Calculated properties

| formula | space group | case | functional | remark | result |
|---|---|---|---|---|---|
| (111) facet of In2O3 in the bixbyite structure, hydroxylated to 3.4 bridging OH per nm² | - | C atom (in C2H6In; bonded to 3 H and In; C-In 2.17 Å) of the adsorbed product of the step O-H* + InMe3 → O-InMe2* + CH4, surface coverage 0.56 nm⁻² | r2SCAN ΔSCF on r2SCAN+rVV10 geometries | not checked against measurements; the product may have lower forms | core-level C 1s binding-energy shift (relative to C bonded to 3 H and In in gaseous InMe3) -1.01 eV; initial-state part of the C 1s shift (relative to C bonded to 3 H and In in gaseous InMe3) -0.01 eV; final-state (screening) part of the C 1s shift (relative to C bonded to 3 H and In in gaseous InMe3) -1.00 eV |
| bare Ge(100)-p(2×2), buckled-dimer reconstruction | - | reaction SiH3* → SiH2* + H* (further dissociation; following SiH3(NiPr2) → SiH3* + NiPr2*; the grafted Si is bonded to one Ge of the surface), cell cross-section 1.28 nm² parallel to the surface | transition-state theory on HSE06-D3(BJ)//r2SCAN+rVV10 | not checked against measurements; a lower path may exist; a spin crossing wasn't calculated; a structure isn't fully relaxed | log10 of the rate constant of crossing the barrier in s⁻¹ (100 °C) -5.7; log10 of the rate constant of crossing the barrier in s⁻¹ (200 °C) -1.7; log10 of the rate constant of crossing the barrier in s⁻¹ (300 °C) 0.9; log10 of the rate constant of crossing the barrier in s⁻¹ (400 °C) 2.8 |
| β-Si3N4(0001) (NH2: 6.0 nm⁻², NH: 6.0 nm⁻²) | - | gain peak (mostly the umbrella of CH3 bonded to C) in the infrared difference spectrum (after less before, reacting groups only, field normal to the surface, 20 cm-1 line width) of the step N-H* + Si(nPr)(OMe)3 → N-Si(nPr)(OMe)2* + MeOH, cell covering 1.5 square nanometres | r2SCAN+rVV10 | not checked against measurements; the product may have lower forms | infrared intensity gained (per cell, as that of one line of the same height) 1.4 km/mol |
| intermediate of the gas-phase ligand exchange Ni(CH2CHCH2)Cp + SiH2I2 → NiCpI + SiH2ICH2CHCH2 | - | S = 0, its only reacting bonds being the original Ni–C and the newly formed Ni–I | ωB97M-V//ωB97X-D3(BJ) | not checked against measurements | enthalpy at 298 K relative to the separated reactants 32.4 kJ/mol |
| bare AlN(10-10) | - | ordered monolayer of the carboxylic acid C9H18O2 (R-COOH → RCOO* + H*, R = octyl, H* on a surface anion), 2.59 molecules per nm², 2 per cell | rev-vdW-DF2 | this kind of calculation missed its lab check | monolayer thickness (from the uncoated surface's top atom to the molecules', not counting H) 7.2 Å |
| zinc-blende gallium monoarsenide | - | point defect Pd_Ga, spin magnetic moments of 3 and 2 μB in charge states 0 and -1, respectively | DFT-HSE06 | the spin is unsure | mass-weighted displacement ΔQ between the charge states (0/-1) 3.14 amu^½ Å; largest displacement of an atom between the charge states (0/-1) 0.13 Å |
| decomposition of surface-bound (CH3)2NNH2 to surface-bound CH3N(CH2)NH2 and H on Mo(110) with 5.3 coadsorbed Br atoms per nm² | - | 1.12 nm² of surface per periodic cell | r2SCAN+rVV10//rev-vdW-DF2 | the same calculation in rev-vdW-DF2 missed its lab check on clean surfaces' barriers; any barrier to entering the layer is left out | energy of the transition state relative to the gas-phase reactant -0.71 eV |
| cubic indium monoarsenide | F-43m, no. 216 | constant hydrostatic P = 8 GPa, tension ∥ [111], other σij relaxed, σ and ε referenced to the state under P alone | DFT-r2SCAN | - | strain enthalpy (at 30% tensile strain) 575.5 meV/atom |